DFT results

[r2SCAN] Mg2NF [I4_1/amd], external pressure of 10 GPa: change in volume = -7.737 %
[rVV10] 1T-NbSe2, external pressure of 8 GPa: change in volume = -11.74 %
[r2SCAN] RuPb2 [I4/mcm], external pressure of 3 GPa: change in volume = -2.710 %
[r2SCAN] Ta2CoRu5 [I4/mmm], external pressure of 1.5 GPa: change in volume = -0.508 %
[r2SCAN] AgInCl4 [I-4], external pressure of 6 GPa: change in volume = -24.69 %
[r2SCAN] SnGe4 [R3m], external pressure of 6 GPa: change in volume = -7.707 %
[HSE06] BiAlO3 [P4mm], external pressure of 10 GPa: change in volume = -11.95 %
[r2SCAN] Y2ZrN3 [P-3m1], external pressure of 12 GPa: change in volume = -5.237 %
[PBEsol] YScIn2N4 [R-3m], external pressure of 10 GPa: change in volume = -4.776 %
[r2SCAN] AlBN2 [P-4m2], external pressure of 6 GPa: change in volume = -2.052 %
[PBEsol] La2FeZnO6 [R-3], external pressure of 15 GPa: change in volume = -6.908 %
[r2SCAN] Ca3Ga2O6 [I4/mmm], external pressure of 6 GPa: change in volume = -3.858 %